Calculated properties

1. amorphous form of InGaZnO<sub>4</sub>, Zn atom (bonded to 4 O at 1.89 to 2.06 Å) (the lower in coupling of 2 such), pristine, quenched model 4: r2SCAN with semicore states (remark: such values missed their lab check; a learned potential made the glass) quadrupole coupling C_Q of ⁶⁷Zn -26.2 MHz